First-principles data

Q: What does r2SCAN+rVV10 give for one triplet O2 molecule in SnO2 glass (lowest-energy interstitial site of one cell, centre 2.16 Å from the nearest pristine host atom, shortest nonbonded contact O···O 2.27 Å, static configuration) (remark: a learned potential made the glass; the search can miss sites where the gas takes an electron or reacts)?
A: The guest harm. vib. freq. (highest, glass fixed) is 1470 cm-1, the ω_harm of the guest (2nd highest mode, fixed host) is 390 cm-1, the 3rd highest harmonic vibrational wavenumber of the guest in the rigid glass is 320 cm-1, the harmonic wavenumber ν̃ of the 4th highest guest mode in a rigid glass matrix is 230 cm-1, the harmonic wavenumber ν̃ of the 5th highest guest mode in a rigid glass matrix is 170 cm-1 and the harmonic wavenumber ν̃ of the 6th highest guest mode in a rigid glass matrix is 110 cm-1.